DFT-r2SCAN gives BaGa₂Pt₂Sr in P-3m1 a resistivity at 300 K of 33 μΩ cm. DFT-r2SCAN gives Mo₃W₄ in R-3m a resistivity at 300 K of 6 μΩ cm. DFT-r2SCAN gives AgGeTi₆ in P-6m2 (in the Ti₆AgSn lattice) (remark: doubtful) a resistivity at 300 K of 129 μΩ cm. DFT-PBEsol predicts that HfMo2NbN4 in Pmm2 has a resistivity at 300 K of 44 μΩ cm. DFT-PBEsol gives A15 CoV₃ a resistivity at 300 K of 26 μΩ cm. DFT-PBEsol predicts that B₆V₂Zr in P6/mmm (in the NbV₂B₆ lattice) has a resistivity at 300 K of 8 μΩ cm. DFT-r2SCAN predicts that Nb2W3Al in R-3m (on the lattice of Nb2V3Al) has a resistivity at 300 K of 14 μΩ cm. DFT-PBEsol predicts that CaGaSi in Imma has a resistivity at 300 K of 16 μΩ cm. DFT-PBEsol gives AlNNb₂ in P6₃/mmc a resistivity at 300 K of 35 μΩ cm. DFT-r2SCAN predicts that BaInZn2Ge in Imm2 has a resistivity at 300 K of 28 μΩ cm. DFT-PBEsol gives Al₃Ge₂Sc₃Zn in P-62m a resistivity at 300 K of 43 μΩ cm. DFT-PBEsol gives BC₂Zr₆ in P-31m a resistivity at 300 K of 37 μΩ cm. DFT-PBEsol predicts that BaInPdSn in R3m has a resistivity at 300 K of 36 μΩ cm. DFT-r2SCAN predicts that CuNbPt in P-6m2 has a resistivity at 300 K of 25 μΩ cm. DFT-PBEsol gives IrPd₃Zn₄ in P4/mmm a resistivity at 300 K of 7 μΩ cm. DFT-r2SCAN predicts that GeHfNZr in P-6m2 has a resistivity at 300 K of 23 μΩ cm. DFT-r2SCAN gives Al₃AuLa in I4mm a resistivity at 300 K of 14 μΩ cm. DFT-PBEsol predicts that Ti3TaSi2 in Cmmm has a resistivity at 300 K of 49 μΩ cm. DFT-r2SCAN gives Cu₂Ga₂MgSr in P-3m1 (in the SrMgAu₂Ga₂ lattice) a resistivity at 300 K of 17 μΩ cm. DFT-r2SCAN predicts that Mo₂Nb₃Ta₂ in R-3m (in the Nb₃W₂Mo₂ lattice) has a resistivity at 300 K of 13 μΩ cm. DFT-PBEsol predicts that Al₃MoSc₄ in I4/mmm has a resistivity at 300 K of 34 μΩ cm. DFT-r2SCAN gives CaScTeSe in R3m a resistivity at 300 K of 44 μΩ cm. DFT-PBEsol predicts that CaSc₂Te₃ in P-3m1 (in the CaY₂Te₃ lattice) has a resistivity at 300 K of 101 μΩ cm. DFT-r2SCAN predicts that Cu₅Mg in P6/mmm has a resistivity at 300 K of 7 μΩ cm. DFT-r2SCAN gives As₂HfSn₂Zr in P4mm a resistivity at 300 K of 30 μΩ cm. DFT-PBEsol predicts that BaGa₂GeZn in I-4m2 has a resistivity at 300 K of 38 μΩ cm. DFT-PBEsol predicts that Al₂CoY in Cmcm has a resistivity at 300 K of 36 μΩ cm. DFT-r2SCAN predicts that AgAl₅ in Pmmm has a resistivity at 300 K of 5 μΩ cm. DFT-r2SCAN predicts that Ti2AgCu in P4mm has a resistivity at 300 K of 21 μΩ cm. DFT-PBEsol predicts that Nb₂NiSi₂ in P4/mbm has a resistivity at 300 K of 43 μΩ cm. DFT-r2SCAN predicts that V2CGa in R-3m has a resistivity at 300 K of 25 μΩ cm. DFT-r2SCAN predicts that CuGa₅Zr₃ in P-62m has a resistivity at 300 K of 115 μΩ cm.